According to ωB97M-V/SMD//B3LYP-D4, the aqueous cleavage of the In-P bond of In(OH)2(H2O)-PH2 (a cluster model of InP) by water (2 further explicit waters, in pure water, hydrolysis) (remark: this method missed its lab check; includes the metal's uptake of water; the metal may hold too few waters) has a Gibbs free energy of the reactant complex relative to the separated reactants at 25 °C of 0.0 kJ mol⁻¹, a ΔG(TS1) vs. separated reactants (H transfer, 25 °C) of 95.0 kJ mol⁻¹, a relative Gibbs free energy of the intermediate at 25 °C (bond not yet cleaved, nothing new on the metal centre apart from water, separated reactants = 0) of 34.8 kJ mol⁻¹, a Gibbs free energy change ΔG on going from the separated reactants to the second TS (In–P scission) at 25 °C of 43.4 kJ mol⁻¹ and a Gibbs energy ΔG of the post-reactive complex relative to the reactants at infinite separation (25 °C) of 41.9 kJ mol⁻¹.

At the r²SCAN+rVV10 level, Zn and Sn co-doped wurtzite AlN (12.5% and 12.5% of cation sites, respectively) (zero stress, one Al36Zn6Sn6N48 special quasirandom structure (SQS)) shows a static dielectric constant perpendicular to c at fixed strain of 8.89 and a low-frequency dielectric constant for E ∥ c, clamped cell of 10.56.

At the r²SCAN+rVV10//rev-vdW-DF2 level, flake-C13 adsorbed on Ir(111) (flake-C13: three fused rings of six bare carbon atoms, around one that they share) (remark: the same calculation in rev-vdW-DF2 missed its lab check) shows a ΔEf [CH4(g)/H2(g) reference] of 23.14 eV.

At the DFT-r2SCAN level, a Zn atom (neighbours O at 1.94, 1.98 and 2.04 Å; nearest metal Zn at 2.82 Å; 1.9 Å from the defect) with the most spin in its sphere at an O vacancy (charge +1; the missing O was bonded to 1 In and 3 Zn; nearest metals Zn at 1.9 Å, Zn at 1.9 Å, Zn at 2.5 Å, In at 2.6 Å and In at 3.3 Å) in amorphous In-Zn-O with In:Zn = 1:3 (remark: a learned potential made the glass; it may ionize in a larger cell; this form is never the stable one in HSE06) shows a s-orbital spin population in the atom's PAW sphere of 0.049 electrons, a p-electron spin moment of the atom within its PAW sphere of 0.043 electrons and a d-orbital spin population in the atom's PAW sphere of 0.002 electrons.

At the RPBE//rev-vdW-DF2 level, the reaction SiCl3I* → SiCl3* + I* on Si-terminated HfSi(210) (axes b < c < a) (remark: not checked against measurements; an adsorbate has partly split) shows a surface reaction energy ΔE, each adsorbate in its own cell of -1.01 eV.

According to r²SCAN+rVV10, CF3COOH on an otherwise clean Mo(110) surface (non-dissociative adsorption, θ = 0.89 nm⁻²) (remark: this method missed its lab check) has an adsorption energy E_ads (negative = exothermic) of -2.39 eV.

According to r²SCAN+rVV10, isolated Al atom on substrate-free 1H-WS2 single layer with two side-by-side through-thickness S divacancies (remark: not checked against measurements; leaving the opening costs more) has a barrier to cross the sheet from its landing position of 1.61 eV.

At the r²SCAN+rVV10 level, ZrCl4 on Ru(0001) bearing a (2×2) quarter layer of O at hcp sites (non-dissociative adsorption, θ = 0.99 nm⁻²) shows a surface deformation energy of 0.55 eV, an adsorbate strain energy (distortion/interaction analysis) of 2.00 eV, an interaction energy of the strained adsorbate and surface in the distortion/interaction analysis of -5.43 eV, a ΔEc,nl on adsorption (nonlocal dispersion term) of -0.83 eV, a zero-point vibrational energy difference upon adsorption of 0.02 eV and a highest adsorbate harmonic frequency of 521 1/cm.

According to DFT-r2SCAN, the O-decorated interface (3.3 O/nm²) between two Si-terminated fluorite CoSi2(111) crystals (bottom layer named first, in-plane close-packed rows parallel, upper lead aligned with lower lead) (remark: this method missed its lab check; an idealized interface; a lower structure may exist) has a work of separation along the weakest cleavage plane of 2.77 J m-2.

At the r²SCAN+rVV10 level, acetic acid adsorbed on bare Ti(0001) (coverage 0.84 per nm², intact) (remark: the slab's magnetism is unchecked; the slab's magnetism is probably much exaggerated; at best metastable, as a reacted form is lower in r2SCAN+rVV10) shows a closest bonding distance of adsorbate C to surface Ti of 2.18 Å, a closest bonding distance of adsorbate O to surface Ti of 2.06 Å, a largest change in C–O bond distance upon adsorption of 0.253 Å, a largest change in C–H bond distance upon adsorption of 0.008 Å and a largest change in carbon-carbon bond length on adsorption of 0.007 Å.

At the DD-RSH-CAM level, Co incorporated on the Al sublattice in α-Al2O3 shows a minimum Co–O interatomic distance in charge state +4 of 1.88 Å, a Δr(Co) from the lattice site, q = +4 of 0.15 Å, a minimum Co–O interatomic distance in charge state +2 of 1.85 Å, a Δr(Co) from the lattice site, q = +2 of 0.14 Å, a minimum Co–O interatomic distance in charge state 0 of 1.89 Å and a Δr(Co) from the lattice site, q = 0 of 0.02 Å.

According to DD-PBE0, the O2 interstitial in amorphous In-Ga oxide with a cation ratio of In:Ga = 2:1 (remark: a learned potential made the glass; not checked against measurements, and a related check on crystals missed) has a standard deviation of the defect transition level between charge states 0 and -2 across sites neighbouring voids of 0.37 eV, a standard deviation of the defect transition level between charge states 0 and -1 across sites neighbouring voids of 0.48 eV and a standard deviation of the defect transition level between charge states -1 and -2 across sites neighbouring voids of 0.43 eV.

At the HSE06 on r²SCAN geometries level, an O atom (bonded to 1 In and 3 Zn; 3.57 Å from the defect) at interstitial H (charge -1; as H on metal; nearest metals Zn at 1.6 Å, Zn at 1.8 Å, Zn at 2.3 Å, Zn at 3.1 Å and In at 3.3 Å) in amorphous In-Zn-O with In:Zn = 1:2 (remark: such values missed their lab check; a learned potential made the glass; usually not the lowest form at this charge; includes a lasting rearrangement of the glass; the sign means little, as η is near 1) shows a ¹⁷O NMR quadrupolar coupling parameter C_Q of -2.32 MHz.

At the DFT-r2SCAN level, W substituting for Ga, with H added, near the a-SiO2/a-InGaZnO4 interface (6.1 Å into the a-InGaZnO4 from interface 1) (remark: one site in one model; one charge is only metastable; the glass itself may hold the carrier; the passivant doesn't stay bonded at the defect; includes a wider rearrangement of the stack; an unsure charge correction; the same calculation in HSE06 missed its lab check) shows an ε(+4/+3) − E_VBM, a-InGaZnO4 of 1.63 eV and an ε(+3/+2) − E_VBM, a-InGaZnO4 of 2.05 eV.

At the ωB97X-D3(BJ) level, gaseous SiH3CH2SiH2Me⁺ (doublet, cation of: 1,3-disilabutane) shows a Hirshfeld charge of the CH3 group of 0.10 e, a Hirshfeld charge of the SiH2 group of 0.39 e, a Hirshfeld charge of the CH2 group of 0.11 e, a Hirshfeld charge of the SiH3 group of 0.39 e, a Hirshfeld Nα − Nβ for the CH3 group of 0.15 and a Hirshfeld Nα − Nβ for the SiH2 group of 0.12.

At the rev-vdW-DF2 level, the decomposition of adsorbed cyclo[CH2CH2CH2CHCHCH] to adsorbed 1,3-cyclohexadiene and adsorbed H on Rh(111) (chd: 1,3-cyclohexadiene) shows a C-H separation at the saddle point for the dissociating bond of 1.48 Å, an absolute value of the transition-state imaginary frequency, frozen slab of 829 1/cm, a net Bader charge of the adsorbate at the transition state of -0.05 e and a ZPE correction to the forward barrier of -0.14 eV.

At the rev-vdW-DF2 level, the reaction CoCp(CO)2* + H* → Co(CO)2* + CpH* on Co/Si-terminated CoSi(100) (remark: this method puts whole depositions too far uphill) shows a surface reaction energy ΔE, each adsorbate in its own cell of -0.60 eV.

According to ωB97M-V//ωB97X-D3(BJ), the gas-phase dissociation AlH2(NEtMe) → AlH2 + NEtMe (remark: not checked against measurements) has a BDE at 0 K of 4.08 eV.

At the r²SCAN+rVV10 level, SiH2(NHtBu)2 adsorbed on bare Co(0001) (non-dissociative adsorption, θ = 0.68 nm⁻²) (remark: this method missed its lab check; at best metastable, as a reacted form is lower in r2SCAN+rVV10) shows an adsorption energy E_ads (negative = exothermic) of -2.96 eV.

According to PBE0-D3(BJ) on r²SCAN+rVV10 geometries, one CO2 molecule in amorphous SiO2 of ordinary density, built by bond switching (at one cell's bottleneck, in a ring of 7 Si and 7 O atoms, centred 2.42 Å from the nearest atom of the undisturbed glass, closest contact C to O 2.55 Å) (remark: not checked against measurements; the glass is a bond-switching model) has an activation energy for permeation, from the gas phase to the top of the easiest path through the glass of 0.75 eV and a percolation barrier for diffusion through the glass, measured from the deepest site of 1.16 eV.

At the ωB97M-V//ωB97X-D3(BJ) level, electron-impact cracking of WOI gas to WI⁺ + O + 2e⁻ (remark: not checked against measurements) shows a thermodynamic threshold energy at 0 K of 15.02 eV.

According to DFT-r2SCAN, AlN (P63mc, hexagonal) (wurtzite, uniaxial tension along [10-10], all other stress components relaxed) has an Al-N bond length (most elongated bond of this type) under a tensile strain of 12.5% of 2.013 Å, an Al-N bond length (most elongated bond of this type) under a tensile strain of 15% of 2.048 Å and an Al-N bond length (most elongated bond of this type) under a tensile strain of 15.6% of 2.046 Å.

At the ωB97M-V/C-PCM//B3LYP-D4 level, the Si(NH2)2F-NH2 + H3O⁺ acid hydrolysis reaction in water (Si–N cleavage, silicon nitride cluster model) (3 extra explicit H2O, [etchant] = 1 M, associative alternative to the lowest pathway found) (remark: this method missed its lab check; ωB97M-V's Si-N barriers are far below those from measured etch rates) shows a Gibbs free energy of activation ΔG‡ at 25 °C for the greatest climb from the reactants or any previously reached minimum of 48.1 kJ mol⁻¹.

At the ωB97M-V/C-PCM//B3LYP-D4 level, Si–O bond cleavage at Si(OH)2-O in the Si(OH)2O(SiH2O)2 ring (a cluster model of strained SiO2) by HF in aqueous solution (with 3 extra explicit water molecules and 1 M etchant, via an associative route) (remark: this method missed its lab check; the change with temperature is unreliable) shows a base-10 logarithm of the per-bond Eyring rate in s⁻¹ at 80 °C and an etchant concentration of 1 mol L⁻¹ of 2.0.

At the PBE0-D3(BJ)//ωB97X-D3(BJ) level, the gas-phase dissociation ReO2Cl → ReOCl + O (remark: not checked against measurements) shows a BDE at 0 K of 6.62 eV.

At the rev-vdW-DF2 level, a lone Cl adatom on the bare (010) face of NiSi (space group No. 62 in the Pnma setting, b shortest) (remark: not checked against measurements; probably depends on the cell's size; the thin slab distorts; the surface is metastable, as it has a lower form) shows an adsorption energy referenced to the isolated gas-phase atom (negative if bound) of -3.712 eV.

At the DFT-r2SCAN level, interstitial P diffusion in zinc-blende Si0.5Ge0.5 (F-43m, cubic) (an ordered alloy, path: the lowest for long-range travel, charge +1) (remark: a rival form or path lies close; not checked against measurements) shows a volume of migration, defined as +∂Em/∂p of -3.5 Å^3, a minimum ∂Em/∂ε_biax over orientations, (001) plane, tensile strain positive of -14 meV/%, a biaxial strain sensitivity of the activation energy for migration, (001) plane, tension positive, signed maximum over orientations of 76 meV/%, a minimum strain derivative of the migration barrier over orientations, uniaxial stress along [110] (tensile strain positive) of -73 meV/% and a largest (most positive) strain coefficient of the migration energy among orientations, under uniaxial tension along [110] of 94 meV/%.

At the HSE06 on r²SCAN+rVV10 geometries level, zinc blende AlN co-doped with 4.17% Mg and 4.17% Sn on the cation sites (zero stress, one Al44Mg2Sn2N48 special quasirandom structure (SQS)) (remark: not checked against measurements) shows an energy difference from the wurtzite phase, E − E_wurtzite of 60.3 meV per formula unit.

At the HSE06 (relaxed in HSE06) level, Cl occupying the oxygen site in underdense a-InGaZnO4 (ρ = 5.53 g cm⁻³) (fourfold-coordinated O site, originally 1.86 Å from Ga, 1.94 Å from Zn, 2.32 and 2.40 Å from two In, Fermi level at the bottom of the conduction band, ½Cl2 and ½O2 as references) (remark: a learned potential made the glass; not checked against measurements; one site in one model; the ion has left its site, so it's more like an interstitial near a neutral vacancy; includes a lasting rearrangement of the glass) shows an E^f (q = -1) of 2.50 eV.

At the rev-vdW-DF2//r²SCAN+rVV10 level, the reaction HF(g) → F(surface) + 1/2 H2(g) on F adsorbed on clean Ge(100)-p(2×2) with tilted dimers, 6.3 atoms/nm² (simulation cell with a 1.28 nm² cross-section parallel to the surface) (remark: r2SCAN+rVV10 missed its lab check on metals) shows a ΔEr averaged over coverage from 0 to this value of -0.73 eV.

According to r²SCAN-D4//PBE0-D3(BJ), the gas-phase reaction TiCl3I → TiCl3 + I has a bond dissociation enthalpy (BDE) at 298 K of 256.1 kJ mol⁻¹.

At the r²SCAN+rVV10 level, gadolinium-doped HfO2 in the polar Pca2_1 phase, Gd on 12.5% of cation sites with compensating V_O on 3.12% of O sites ((111) layer strained biaxially by +2%, random alloy modelled by a single Hf28Gd4O62 SQS, no domain walls, long axis as 1 and polarization direction as 3, fluorite taken as the nonpolar reference) (remark: not checked against measurements) shows a second-order elastic constant C11 of 256 GPa, a second-order elastic constant C22 of 361 GPa, a second-order elastic constant C33 of 367 GPa, a second-order elastic constant C23 of 116 GPa, a second-order elastic constant C13 of 76 GPa and a second-order elastic constant C12 of 105 GPa.